First-principles data

We ran r2SCAN on HSE06 geometries on a tungsten–vacancy defect pair (W_Hf–v_O) in ordered Hf0.5Zr0.5O2 (space group Pc, no. 7) (ferroelectric orthorhombic phase with alternating (001) planes of Hf and Zr, q = +1, S = 1/2, at the O site neighboring 2 Hf and 2 Zr at 2.19 Å on average, near-C1 symmetry) and found that its summed spin population Σρ(Hf) is 0.01 electrons, its summed spin population Σρ(O) is 0.19 electrons, its summed spin population Σρ(W) is 0.78 electrons and its summed spin population Σρ(Zr) is 0.01 electrons.

When an yttrium–lithium defect pair (Y_Hf–Li_i) in baddeleyite-type HfO2 (q = +1, S = 1/2, approximately C1 symmetry) is calculated with hybrid DFT (HSE06) (remark: a lower, rearranged state exists), the summed spin population Σρ(Hf) is -0.03 electrons, the summed spin population Σρ(Li) is 0.00 electrons, the summed spin population Σρ(O) is 1.04 electrons and the summed spin population Σρ(Y) is 0.00 electrons.